Calculated properties

cubic LiCl (lithium chloride) (space group F-43m), neutral chlorine vacancy (V_Cl), 54-atom cell, Cl-rich
functional: r2SCAN+D3(BJ)
formation energy: 5.22 eV

orthorhombic MgPb3S2Se2 (space group Pmm2), neutral sulfur vacancy (V_S) (next to 6 Pb), 32-atom cell, from the pure elements
functional: HSE06 hybrid DFT
remark: doubtful: it includes the strain energy of another functional's geometry
formation energy: 2.04 eV

LaPdGaN (space group P4/nmm), neutral N vacancy, 32-atom cell, from the pure elements
functional: rev-vdW-DF2
remark: doubtful: it includes the strain energy of another functional's geometry
formation energy: 2.36 eV

trigonal Ta3Mo3Al2C4 (space group P-3m1), neutral tantalum vacancy (V_Ta) (3-fold site), 48-atom cell, from the pure elements
functional: r2SCAN+SOC
formation energy: 3.05 eV

monoclinic SbSBr (antimony sulfobromide) (space group C2/m), neutral antisite antimony on the sulfur sublattice (Sb_S), 36-atom cell, from the pure elements
functional: DFT-LDA
remark: doubtful: it includes the strain energy of another functional's geometry
formation energy: 1.59 eV

G-phase Ti6Ni7Al16, neutral antisite nickel on the titanium sublattice (Ni_Ti), 29-atom cell, from the pure elements
functional: DFT (PBEsol)
formation energy: 0.79 eV

Mn4CrO8 (space group C2/m), neutral Cr-on-Mn antisite (site 1 of 3), 26-atom cell, from the pure elements
functional: HSE06 hybrid DFT
remark: not the ground state; doubtful: it includes the strain energy of another functional's geometry
formation energy: -1.25 eV

trigonal ordered ZnS0.25Se0.75 (space group P3m1), neutral selenium vacancy (V_Se) (site 3 of 3), 32-atom cell, from the pure elements
functional: r2SCAN meta-GGA
formation energy: 3.92 eV

rhombohedral Fe3IrSi4 (space group R3), neutral silicon vacancy (V_Si) (next to 5 Fe, 2 Ir and 6 Si), 32-atom cell, from the pure elements
functional: SevenNet-0 (machine-learned potential)
formation energy: 1.69 eV

orthorhombic W2TiVO8 (space group Imm2), neutral oxygen self-interstitial (O_i), 36-atom cell, from the pure elements
functional: r2SCAN+D3(BJ)
remark: doubtful: it includes the strain energy of another functional's geometry
formation energy: -1.05 eV

trigonal Cs2NaMnH6 (space group P-3m1), neutral hydrogen vacancy (V_H), 30-atom cell, from the pure elements
functional: AM05
remark: doubtful: it includes the strain energy of another functional's geometry
formation energy: 1.30 eV

cubic Fe4RhPt (space group F-43m), neutral oxygen in an interstitial position (O_i), 24-atom cell, from the pure elements
functional: DFT-LDA
remark: doubtful: it includes the strain energy of another functional's geometry
formation energy: -0.61 eV

tetragonal WMnPd14 (space group P4/mmm), neutral palladium vacancy (V_Pd) (site 2 of 5), 32-atom cell, from the pure elements
functional: SevenNet-0 (machine-learned potential)
formation energy: 1.08 eV

trigonal Zr8Ga4CN3 (space group P-3m1), neutral zirconium vacancy (V_Zr) (site 3 of 4), 48-atom cell, from the pure elements
functional: r2SCAN meta-GGA
formation energy: 3.55 eV

trigonal CoAu2CuSn4 (space group P3m1), neutral gold vacancy (V_Au) (next to 1 Au, 1 Cu and 6 Sn), 32-atom cell, from the pure elements
functional: PET-OMat-S (machine-learned potential)
formation energy: 0.92 eV

tetragonal YFe2GeP (space group I4mm), neutral yttrium vacancy (V_Y), 25-atom cell, from the pure elements
functional: LAK
remark: doubtful: it includes the strain energy of another functional's geometry
formation energy: 4.07 eV